Simulation summary

Crystal; Symmetry; System; Functional; Result
InCuPdZr; P-43m; -; PET-OMAD-S (machine-learned potential); "Voigt–Reuss–Hill shear modulus 42.30 GPa; E_Hill 114.5 GPa; highest zone-center phonon frequency of the computed cell 199.1 cm^-1; E − E(F-43m ordering) 4.615 meV/atom; νH 0.353; longitudinal wave velocity of the polycrystalline aggregate 4.471 km/s"
Al3PtTa2; R-3m; -; MACE-MPA-0 (machine-learned potential); "Voigt–Reuss–Hill shear modulus 100.1 GPa; E_Hill 258.9 GPa; elastic stiffness constant C11 343.9 GPa; elastic stiffness constant C12 152.1 GPa; elastic stiffness constant C13 130.5 GPa; elastic stiffness constant C33 366.7 GPa"
Hg3Mg3Se5Te; C2/m; -; MACE-MPA-0 (machine-learned potential); "Voigt–Reuss–Hill shear modulus 22.41 GPa; E_Hill 58.61 GPa; νH 0.307; longitudinal wave velocity of the polycrystalline aggregate 3.420 km/s; transverse elastic wave velocity in the polycrystal 1.803 km/s; Debye temperature from elastic constants 208.0 K"
CePt2Zn3; P6/mmm; -; MACE-MPA-0 (machine-learned potential); "Voigt–Reuss–Hill shear modulus 44.65 GPa; E_Hill 118.0 GPa; elastic stiffness constant C11 159.2 GPa; elastic stiffness constant C12 70.99 GPa; elastic stiffness constant C13 86.30 GPa; elastic stiffness constant C33 197.3 GPa"
Cu4AgSc; F-43m; -; PET-OMat-S (machine-learned potential); "Voigt–Reuss–Hill shear modulus 41.17 GPa; E_Hill 109.6 GPa; elastic stiffness constant C11 158.8 GPa; elastic stiffness constant C12 83.27 GPa; elastic stiffness constant C44 43.61 GPa; νH 0.332"
CoMnV6; Amm2; -; MACE-MPA-0 (machine-learned potential); "Voigt–Reuss–Hill shear modulus 60.26 GPa; E_Hill 164.7 GPa; highest zone-center phonon frequency of the computed cell 278.4 cm^-1; E − E(P4/mmm ordering) 4.335 meV/atom; νH 0.367; longitudinal wave velocity of the polycrystalline aggregate 6.452 km/s"
In2Ru8Sc5Hf; P2/m; -; MACE-MPA-0 (machine-learned potential); "Voigt–Reuss–Hill shear modulus 65.33 GPa; E_Hill 170.2 GPa; νH 0.303; longitudinal wave velocity of the polycrystalline aggregate 5.079 km/s; transverse elastic wave velocity in the polycrystal 2.702 km/s; Debye temperature from elastic constants 351.5 K"
SnAg2MgTe3Se; Amm2; Cm order with 42% unlike pairs; PET-OMat-S (machine-learned potential); "Voigt–Reuss–Hill shear modulus 11.79 GPa; E_Hill 31.99 GPa; highest zone-center phonon frequency of the computed cell 253.5 cm^-1; energy per atom referenced to the Cm-ordered phase with 50% unlike pairs 6.451 meV/atom; νH 0.356; longitudinal wave velocity of the polycrystalline aggregate 3.190 km/s"
MoPdPt; Cmmm; -; PET-OMat-S (machine-learned potential); "Voigt–Reuss–Hill shear modulus 92.53 GPa; E_Hill 242.0 GPa; νH 0.308; longitudinal wave velocity of the polycrystalline aggregate 4.821 km/s; transverse elastic wave velocity in the polycrystal 2.540 km/s; Debye temperature from elastic constants 340.3 K"
Nb3TaAs2N2; Cm; -; PET-MAD-S 1.6 (machine-learned potential); "Voigt–Reuss–Hill shear modulus 139.7 GPa; E_Hill 342.6 GPa; νH 0.227; longitudinal wave velocity of the polycrystalline aggregate 6.473 km/s; transverse elastic wave velocity in the polycrystal 3.849 km/s; Debye temperature from elastic constants 525.9 K"
C34H24Se2; C2/c; -; r2SCAN+D3(BJ); "Voigt–Reuss–Hill shear modulus 5.76 GPa; E_Hill 15.03 GPa; νH 0.305"
Zn2GdGe2; I4/mmm; -; PET-OMat-S (machine-learned potential); "Voigt–Reuss–Hill shear modulus 11.71 GPa; E_Hill 33.14 GPa; elastic stiffness constant C11 133.6 GPa; elastic stiffness constant C12 34.25 GPa; elastic stiffness constant C13 38.70 GPa; elastic stiffness constant C33 99.08 GPa"